DFT results

| compound | symmetry | system | method | substitution energy [eV] |
|---|---|---|---|---|
| YHBrI | P-6m2 | Hf substituting for Y (site 2 of 2), sublattice concentration 1/8 | PET-OMat-S+D3(BJ) (machine-learned potential) | 2.14 |